Calculated properties

[r2SCAN meta-GGA] InGaZnO4 quenched into the amorphous state at 3 K ps⁻¹, In atom (neighbours O at 2.07, 2.10, 2.15, 2.19, 2.32 and 2.39 Å; nearest metal In at 3.20 Å; 3.29 Å from the defect) at interstitial H (charge 0; as H on metal; nearest metals Zn at 1.7 Å, Zn at 1.7 Å, Ga at 2.8 Å, In at 3.1 Å and In at 3.2 Å) (remark: a learned potential made the glass; the structure isn't a minimum in HSE06; this method's Ga and In couplings were 30 to 70% too small in two measured radicals; the isotropic part lacks core polarization; this form is never the stable one in HSE06): a_iso(¹¹⁵In) = -36.2 MHz, A_min(¹¹⁵In) (hyperfine principal value of smallest magnitude) = -34.6 MHz, principal ¹¹⁵In hyperfine coupling constant of intermediate magnitude = -36.2 MHz, principal hyperfine parameter A_ii of ¹¹⁵In (largest in magnitude) = -37.7 MHz
[HSE06-D3(BJ)//r2SCAN+rVV10] α-cristobalite SiO2 cut along the (101) plane and hydroxylated to 4.9 Q³ Si–OH groups per nm², etch step (*O)3Sn(OH) + HF(g) + H2O(g) → (*O)3SnF + H2O(g) + H2O(g) (HF replacing OH, with H2O as the proton's relay; Sn in place of the reacting Si atom), 1.63 nm² cell (remark: r2SCAN+rVV10 missed its lab check on barriers; a barrierless path may exist; a higher saddle may lie on the way; a lower adsorbed state, with the proton already passed, may exist; the saddle covers only a later part of the step): activation energy from the adsorbed state = 0.24 eV, effective barrier (largest energy rise from an earlier to a later state along the pathway, including desorption) = 1.41 eV